First-principles data

We ran ωB97M-V//r2SCAN+rVV10 on benzotriazole adsorbed on amorphous SiO2 with 4.1 OH per nm² (1.45 nm² cell) (remark: not checked against measurements; one patch of a glass that a learned potential made; the slab has a lower form) and found that its molecular adsorption energy (negative if bound) is -1.43 eV.